{"formula": "IrCu2Al3", "sg": "Fmm2", "case": "on the lattice of CoCu2Al3", "xc": "PBEsol", "mean distance to the nearest neighbour [Å]": 2.446, "mean distance from the Ir site to its 13 nearest neighbours [Å]": 2.753}